Simulation summary

the reaction Ru(acac)3(g) + 3/2 CH3OH(g) → Ru(s) + 6 C2H4(g) + 3 CO2(g) + 3/2 HCHO(g) (acac: acetylacetonate) was studied in rev-vdW-DF2 (remark: this method missed its lab check, putting depositions too far uphill), where its ΔE_rxn (electronic) equals 4.76 eV, its ΔG at 200 °C with each gas at 1 bar equals -1.80 eV, its ΔG at 300 °C with each gas at 1 bar equals -3.02 eV and its ΔG at 400 °C with each gas at 1 bar equals -4.23 eV.

Within DFT-PBEsol, the band of the skeletal bend at Zr bonded to seven O (mixed with the skeletal bend at Mo bonded to Cl and four O; 3 modes per cell) at the reacting site after the step O-H* + MoO2Cl2 → O-MoO2Cl* + HCl on hydroxylated monoclinic ZrO2(-111), with 4.5 bridging OH per nm² (1.3 nm² cell) (remark: not checked against measurements; the product may have lower forms; less sure, as it couples to atoms that were held; rough, from few k-points) is found to have a per-cell infrared absorption intensity summed over x and y in the surface plane of 310 km/mol.

orthorhombic Pt3Sb2 (Ibam) (unit cell chosen so that c < a < b) was studied in DFT (r2SCAN), where its a-axis lattice constant equals 6.546 Å, its unit cell dimension b equals 11.012 Å and its c-axis lattice parameter equals 5.357 Å.

Within r2SCAN with semicore states, a Zn atom (bonded to 4 O at 1.94 to 2.02 Å) in amorphous mixed oxide of indium, gallium and zinc in the atomic proportions 1:1:2 (quenched structure 3, no defects) (remark: such values missed their lab check; a learned potential made the glass) is found to have a ⁶⁷Zn quadrupolar coupling constant C_Q of -5.7 MHz.

Within ωB97M-V//ωB97X-D3(BJ), the gas-phase dissociation CHF2I⁻ (in loosely held pieces) → CHFI⁻ + F (remark: not checked against measurements) is found to have a dissociation energy (T = 0 K) of 4.56 eV.

Within scalar-relativistic CCSD(T), a single gas-phase pair of neutral Rb and Zr atoms (collision: head-on, energy: CM frame, electronic state: lowest found) (remark: not checked against measurements) is found to have an apsis of the collision at 1000 eV of 0.639 Å and an apsis of the collision at 3000 eV of 0.459 Å.

H adatom on Ir(111) already carrying 3.9 CH species/nm² (A = 1.03 nm²) was studied in optB88-vdW//rev-vdW-DF2 (remark: the same calculation in rev-vdW-DF2 missed its lab check on clean surfaces), where its E_f [reference species: H2(g)] equals -0.40 eV and its shift in adsorption energy vs. the clean surface (positive if weaker) equals 0.07 eV.

Within DFT (r2SCAN), Zn in an interstitial position (Zn_i) in α-quartz SiO2 (P3221) (at the lowest point of the migration energy curve) (remark: not checked against measurements) is found to have a ΔV_rel (q = +2, EF = EV) of 4.1 Å³ and a relaxation volume for q = +2, EF at the CBM of 33.9 Å³.

Within hybrid DFT (HSE06), an O atom (bonded to 2 Al at 1.75 to 1.91 Å and 1 Ga at 2.00 Å; 4.4 Å from the defect's centre; 2.5 Å into the amorphous Al2O3 from the interface) at an As vacancy (charge +1; 1.9 Å into the In0.5Ga0.5As from the interface) in a stack of Al2O3/In0.5Ga0.5As(001) with the substrate ending in a cation plane (remark: one small model of the interface; the alloy is an ordered stand-in) is found to have a ground-state IAO charge of O of -0.86 e.

Within DFT (r2SCAN), amorphous Cu50Ta50 with one added Ru atom (relaxed from the largest voids, site-averaged) (remark: not checked against measurements; a learned potential made the glass) is found to have an insertion energy relative to bulk Ru of 0.09 eV.

Within HSE06 (partly with r2SCAN force constants) + T-matrix, a Mg atom occupying a Ga lattice site (Mg_Ga) in α-GaN (in the q = -1 charge state) (remark: not checked against measurements; the defect's scattering is probably a little low; a weak resonance can come from the cell's size) is found to have a phonon frequency at the scattering resonance of 7.7 THz.

Within r2SCAN+rVV10, ZnEt2 adsorbed on hydroxylated hexagonal La2O3(0001), with 10.0 OH per nm² (molecular adsorbate, areal density 0.83 nm⁻²) (remark: one of several forms of this termination; the surface is metastable, as it has a lower form) is found to have a shortest bond from adsorbate H to surface La of 2.67 Å, a shortest bond from adsorbate Zn to surface O of 2.11 Å and a largest change in d(Zn–C) from the free to the adsorbed molecule of 0.095 Å.

The reaction Si-O + HF → Si-F + H-O of one molecule with one Si-O bond in amorphous SiOₓ with x = 1.75 (modelled as Si40O70) (at one 1.65 Å bond picked for a low transition state, with the attacked Si bonded to 3 O and 1 Si, and the leaving O to 2 Si at an angle of 135° to the bond) was studied in PBE0-D3(BJ) on r2SCAN+rVV10 geometries (remark: barely checked against measurements; the glass is a bond-switching model; probably about 0.2 eV too low, to judge by coupled cluster on molecules), where its transition state energy ETS (referenced to the free gas and pristine glass) equals 0.31 eV and its reaction barrier measured from the molecule's most stable state beside the bond equals 0.69 eV.

the reaction Cu(dmap)2* → Cu(CH3N(CH3)CH2C(CH3)O)(dmap)* + H* on Al-terminated θ-CuAl2(001) precovered with 1.6 dmap per nm² (1.83 nm² cell, dmap: 1-dimethylamino-2-propoxide) was studied in optB88-vdW//rev-vdW-DF2 (remark: the same calculation in rev-vdW-DF2 missed its lab check on clean surfaces' barriers; the layer rearranges into a higher form than its reference, and a lower one may exist; it binds differently on the clean surface), where its transition-state destabilization relative to the clean surface, both energies referenced to the gas (positive = less stable) equals 0.96 eV.

Within r2SCAN+rVV10, a C atom (in C3H6O2; bonded to 2 O and C, and to Si of the surface) of reacted EtCOOH (inserted into a surface Si-Si bond) on Si(100)-(2×1), with one H on each dimer atom (coverage 0.85 per nm²) (remark: other products may be lower) is found to have a minimum C–O bond length of 1.41 Å, a maximum bond distance r_max(C–O) of 1.42 Å, a length of the C–C bond of 1.53 Å, a bond length between adsorbate C and surface Si of 1.95 Å and a z − z(top heavy atom of the adsorbate-free surface) of 1.5 Å.

SiIOH on the Ru/Si-terminated CsCl-type RuSi(110) surface was studied in optB88-vdW//rev-vdW-DF2 (remark: the same calculation in rev-vdW-DF2 missed its lab check), where its formation energy with H2O(g), SiH4(g), HI(g) and H2(g) as reference species equals -2.72 eV.

N-decorated O vacancy near the interface of amorphous Al2O3 on amorphous InGa3Zn2O8 (0.8 angstroms inside the InGa3Zn2O8 (amorphous) from interface 2) was studied in hybrid DFT (HSE06) (remark: one site in one model; a lower structure may be missing; a lower electronic state wasn't relaxed; includes a wider rearrangement of the stack; not checked against measurements), where its energy of reaction for passivation, atoms referenced to N2 molecules, Fermi energy at midgap of a-InGa3Zn2O8 (negative = exothermic) equals 3.47 eV and its ΔE of the reaction defect + NH3 → passivated defect + 3/2 H2 at EF = midgap of amorphous InGa3Zn2O8 (ΔE < 0 exothermic) equals 4.59 eV.

Within r2SCAN+rVV10//rev-vdW-DF2, the formation of CH3C(CH2)CH3* and an adsorbed nitrogen atom from CH3C(CH2)(CH3)N* on nitrogen-terminated ε-TaN(10-11) (remark: not checked against measurements) is found to have a reaction energy for separately adsorbed reactants and products of -0.48 eV.

Within ωB97X-D3(BJ), gaseous In(OSiH3) (name: (siloxo)indium) is found to have an In Hirshfeld charge of 0.43 e and a Hirshfeld charge on the siloxo ligand of -0.43 e.

An O atom (bonded to 3 Si at 1.71 to 1.81 Å; 1.7 Å from the defect's centre; 2.8 Å into the amorphous SiO2 from the interface) at a Si dangling bond (backed by three O) (charge +1; 3.4 Å into the amorphous SiO2 from the interface) in a stack of SiO2 on Si(001) (model 4) was studied in r2SCAN ΔSCF on HSE06 geometries (remark: atoms' shifts narrowly missed their lab check; one small model of the interface), where its core-level shift (CLS) of O 1s from its mean binding energy inside the pristine (defect-free) amorphous SiO2 equals 2.52 eV.

Within DFT (r2SCAN), an In atom (bonded to 5 O at 2.05 to 2.19 Å) in amorphous mixed oxide of indium, gallium and zinc in the atomic proportions 1:3:6 (quenched structure 3, no defects) (remark: such values missed their lab check, which had only other elements; a learned potential made the glass) is found to have an indium-115 quadrupolar coupling C_Q of -137 MHz and a quadrupolar asymmetry parameter ηQ of 0.88.

Within rev-vdW-DF2, the reaction CH3CH2OH* + F* → CH3CH2O* + HF* on the Rh(111) surface is found to have a TS O···H distance (bond cleavage) of 2.09 Å, a H-F separation at the saddle point for the nascent bond of 0.95 Å, a magnitude of the TS imaginary frequency with the slab atoms held fixed of 166 cm-1, a transition-state net Bader charge of the adsorbate of -0.47 e and a ΔE_ZPE‡ for the forward reaction of -0.06 eV.

Within harmonic transition-state theory on RPBE//rev-vdW-DF2, the reaction Mo(Cp)* → Mo* + (Cp)* on Mo(110) precovered with 10.7 O per nm² (A = 1.12 nm²) (remark: the layer rearranges into a higher form than its reference, and a lower one may exist; the layer has a lower arrangement that the search missed; the saddle has no imaginary mode on a rigid slab; DFT didn't follow the whole path) is found to have a log10 of the reverse rate coefficient in s⁻¹ per surface site at 300 °C, for unit coverages of the reacting species of -3.1.

Within r2SCAN ΔSCF, an In atom (with a share of the trapped electrons; neighbours O at 2.16, 2.21, 2.32 and 2.33 Å; nearest metal Zn at 2.73 Å; 1.9 Å from the defect) at an O vacancy (charge 0; the missing O was bonded to 2 In, 1 Ga and 1 Zn; nearest metals In at 1.9 Å, Zn at 2.0 Å, Ga at 2.0 Å, In at 2.1 Å and Zn at 3.3 Å) in InGaZnO4 in the amorphous phase (remark: not checked against measurements; a learned potential made the glass) is found to have a XPS chemical shift ΔEb of the In 3d level relative to its mean in the defect-free film of -0.02 eV.